DFT results

isolated slab with 8 metal-atom layers built from bulk ferroelectric Pca21 Hf0.5Zr0.5O2 in the (011) orientation, polar axis: c, ordering: alternate Hf/Zr planes, positive face: F⁻ added, negative face: O → F, count on each face: 2 per 37 Å² cell; one-shot HSE06 on r2SCAN+rVV10 orbitals and geometries (remark: not checked against measurements; it may have no barrier to the lower form; only metastable; the k-mesh can miss a band edge); electron affinity (EA) based on the bulk conduction band edge, on the face with positive polarisation charge: 1.15 eV; bulk-referenced electron affinity (negative polarization face): 0.93 eV